- 10^20.6 cm⁻³ Be-doped GaAs from growth at 1000 °C and anion share 0.67: HSE (33% exact exchange) defect and phase energies in mass action (remark: in holes, at the solubility limit) log10 of the doping limit in cm⁻³ 20.12
- crystal of germanium grown at 900 °C with gallium impurities at a density of 10^20.48 cm⁻³: HSE (25% exact exchange in Si, 33% in Ge) defect energies with mass action (remark: in holes, at the solubility limit) log10 of the doping limit in cm⁻³ 20.72